[rev-vdW-DF2] atomic Si adsorbed on Si-terminated tetragonal MoSi2(112) precovered with 12.1 O per nm², 1.24 nm² cell (remark: the surface itself rearranges; the layer rearranges into a higher form than its reference, and a lower one may exist; the layer has a lower arrangement that the search missed; may include a further rebuilding of the surface): nearest-neighbour distance from adsorbate Si to surface Si = 2.20 Å, minimum bond length from adsorbed-species silicon to surface molybdenum = 2.62 Å